DFT results

Task: estimate the r²SCANh result for hexagonal Rb₃LuGe₂O₇ [#194].
Answer: computed electronic band gap 4.78 eV

Task: estimate the r2SCAN result for rhombohedral MgSnF₆ [#148].
Answer: computed electronic band gap 6.32 eV

Task: estimate the HSE06+D3 result for rhombohedral Bi₂SiTe₄ [#166] (remark: without spin-orbit coupling).
Answer: computed electronic band gap 0.66 eV

Task: estimate the HSE06 result for monoclinic ScGaTi₂TaSbO₁₂ [#8].
Answer: computed electronic band gap 3.93 eV

Q: What does HSE06 give for monoclinic ordered RbGa₀.₅Al₀.₅Sn₂ [#4]?
A: The computed electronic band gap is 0.89 eV.

Task: estimate the HSE06 result for orthorhombic Al₃Ge₁₀P₃ [#25].
Answer: computed electronic band gap 0.84 eV

Q: What does r2SCAN give for tetragonal K₃Sr₂P [#129]?
A: The computed electronic band gap is 0.00 eV.

Task: estimate the HSE06 result for orthorhombic ordered Cd₀.₅Zn₀.₅Sb₀.₅As₀.₅ [#19].
Answer: computed electronic band gap 0.59 eV

Q: What does HSE06 give for orthorhombic VF₂ [#61]?
A: The computed electronic band gap is 3.98 eV.

Q: What does r2SCAN give for hexagonal LiTa₂N₃ [#193]?
A: The computed electronic band gap is 0.00 eV.

Task: estimate the HSE06 result for LaN [I4mm].
Answer: computed electronic band gap 0.84 eV

Q: What does HSE06 give for tetragonal Be₃SiAs₂Te₂ [#115]?
A: The computed electronic band gap is 1.46 eV.

Q: What does HSE06 give for ZnBe3Se4 [R3m]?
A: The computed electronic band gap is 3.07 eV.

Task: estimate the r²SCAN+rVV10 result for tetragonal SiO(SO₃) [#82].
Answer: computed electronic band gap 5.28 eV

Q: What does r2SCAN give for cubic Hf₄IrPt₃Sn₄ [#215]?
A: The computed electronic band gap is 0.00 eV.

Q: What does DD-r²SCANH with spin-orbit coupling give for ZrSn3O8 [P2/m]?
A: The computed electronic band gap is 4.45 eV.